Calculated properties

According to MACE-MPA-0+D3(BJ) (machine-learned potential), Mg₃Zn₃Se₄O₂ in R32 (remark: doubtful: the cell and its end members may not have kept one structure) has an energy of mixing from MgZnO2 and MgZnSe2 in the P-6m2 structure of 299.5 meV/atom.